| Compound | System | Method | Remark | Change in the cell's outward dipole (at the transition state, from the surface before the step) [e Å] | Hirshfeld charge of the reacting F atom (at the transition state) [e] | Hirshfeld charge of the reacting O atom (at the transition state) [e] |
|---|---|---|---|---|---|---|
| Si(110), with one H on each top Si atom | etch step (*Si)(*SiH)2SiF + HF(g) + H2O(g) → (*SiH)2SiF2 + *SiH + H2O(g) (HF breaking the Si-Si back bond, with H2O as the proton's relay), 1.25 nm² cell | r2SCAN+rVV10 | the saddle covers only part of the step | 0.32 | -0.14 | -0.08 |